Calculated properties

Within r2SCAN+rVV10, BaY2O2 (I4/mmm) is found to have an axial strain εa (%) at a volume strain of 1% of 0.28 and a linear strain along c (%) per 1% increase in volume of 0.45.
Zr5CuBi3 intermetallic (P63/mcm, hexagonal) was studied in r2SCAN meta-GGA, where its axial strain εa (%) at a volume strain of 1% equals 0.33 and its linear strain along c (%) per 1% increase in volume equals 0.34.
Within r2SCAN meta-GGA, Sc2Al intermetallic (P63/mmc, hexagonal) is found to have an axial strain εa (%) at a volume strain of 1% of 0.31 and a linear strain along c (%) per 1% increase in volume of 0.38.
Al4CO4 (aluminium tetraoxycarbide) (Cmc21, orthorhombic) was studied in r2SCAN meta-GGA, where its axial strain εa (%) at a volume strain of 1% equals 0.18, its axial strain εb (%) at a volume strain of 1% equals 0.48 and its linear strain along c (%) per 1% increase in volume equals 0.34.
CdBeO2 (I-42d) was studied in r2SCAN meta-GGA, where its axial strain εa (%) at a volume strain of 1% equals 0.10 and its linear strain along c (%) per 1% increase in volume equals 0.80.
CaH4C4O6 (C2221) was studied in r2SCAN meta-GGA, where its axial strain εa (%) at a volume strain of 1% equals 0.21, its axial strain εb (%) at a volume strain of 1% equals 0.21 and its linear strain along c (%) per 1% increase in volume equals 0.58.
Within r2SCAN+U, NiCrO4 (nickel(II) chromate) (Cmcm, orthorhombic) is found to have an axial strain εa (%) at a volume strain of 1% of 0.08, an axial strain εb (%) at a volume strain of 1% of 0.42 and a linear strain along c (%) per 1% increase in volume of 0.50.
Within r2SCAN meta-GGA, BaCr2As2 (barium chromium arsenide) (I4/mmm, tetragonal) is found to have an axial strain εa (%) at a volume strain of 1% of 0.32 and a linear strain along c (%) per 1% increase in volume of 0.37.
Within r2SCAN meta-GGA, MnGa2S4 (manganese gallium sulfide) (I-4, tetragonal) is found to have an axial strain εa (%) at a volume strain of 1% of 0.38 and a linear strain along c (%) per 1% increase in volume of 0.23.
Within r2SCAN+rVV10, tellurite (tellurium(IV) oxide) is found to have an axial strain εa (%) at a volume strain of 1% of 0.61, an axial strain εb (%) at a volume strain of 1% of 0.02 and a linear strain along c (%) per 1% increase in volume of 0.37.
Ag2MnGeS4 (I-4) was studied in r2SCAN meta-GGA, where its axial strain εa (%) at a volume strain of 1% equals 0.31 and its linear strain along c (%) per 1% increase in volume equals 0.38.
Sr2CaO3 (strontium calcium oxide) (P-3m1, trigonal) was studied in r2SCAN meta-GGA, where its axial strain εa (%) at a volume strain of 1% equals 0.34 and its linear strain along c (%) per 1% increase in volume equals 0.32.
Within r2SCAN meta-GGA, SmCdGa (P-62m) is found to have an axial strain εa (%) at a volume strain of 1% of 0.34 and a linear strain along c (%) per 1% increase in volume of 0.32.
Ti6O (P-31c) was studied in r2SCAN meta-GGA, where its axial strain εa (%) at a volume strain of 1% equals 0.34 and its linear strain along c (%) per 1% increase in volume equals 0.31.
HfVP (hafnium vanadium phosphide) (Pnma, orthorhombic) was studied in r2SCAN meta-GGA, where its axial strain εa (%) at a volume strain of 1% equals 0.31, its axial strain εb (%) at a volume strain of 1% equals 0.35 and its linear strain along c (%) per 1% increase in volume equals 0.35.
Within r2SCAN meta-GGA, Ba2Ca(BO3)2 (C2/m) is found to have an axial strain εa (%) at a volume strain of 1% of 0.19, an axial strain εb (%) at a volume strain of 1% of 0.16 and a linear strain along c (%) per 1% increase in volume of 0.59.
YMn8Fe4 intermetallic (Cm, monoclinic) was studied in r2SCAN meta-GGA, where its axial strain εa (%) at a volume strain of 1% equals 0.34, its axial strain εb (%) at a volume strain of 1% equals 0.31 and its linear strain along c (%) per 1% increase in volume equals 0.34.
Within r2SCAN meta-GGA, RhB (rhodium monoboride) (P63/mmc, hexagonal) is found to have an axial strain εa (%) at a volume strain of 1% of 0.23 and a linear strain along c (%) per 1% increase in volume of 0.53.
Within r2SCAN+rVV10, ε-molybdic oxide is found to have an axial strain εa (%) at a volume strain of 1% of 0.12, an axial strain εb (%) at a volume strain of 1% of 0.00 and a linear strain along c (%) per 1% increase in volume of 0.85.
pyroxene CaZnGe2O6 was studied in r2SCAN meta-GGA, where its axial strain εa (%) at a volume strain of 1% equals 0.28, its axial strain εb (%) at a volume strain of 1% equals 0.49 and its linear strain along c (%) per 1% increase in volume equals 0.32.
Ti4CoBi2 intermetallic (I4/mcm, tetragonal) was studied in r2SCAN meta-GGA, where its axial strain εa (%) at a volume strain of 1% equals 0.38 and its linear strain along c (%) per 1% increase in volume equals 0.24.
ZrNb2C2 (zirconium niobium carbide) (Immm, orthorhombic) was studied in r2SCAN meta-GGA, where its axial strain εa (%) at a volume strain of 1% equals 0.31, its axial strain εb (%) at a volume strain of 1% equals 0.25 and its linear strain along c (%) per 1% increase in volume equals 0.44.
Cd2Ge2AsP3 (C2) was studied in r2SCAN meta-GGA, where its axial strain εa (%) at a volume strain of 1% equals 0.36, its axial strain εb (%) at a volume strain of 1% equals 0.31 and its linear strain along c (%) per 1% increase in volume equals 0.31.
Pt3CrO8 (platinum chromium oxide) (P63mc, hexagonal) was studied in r2SCAN meta-GGA, where its axial strain εa (%) at a volume strain of 1% equals 0.18 and its linear strain along c (%) per 1% increase in volume equals 0.64.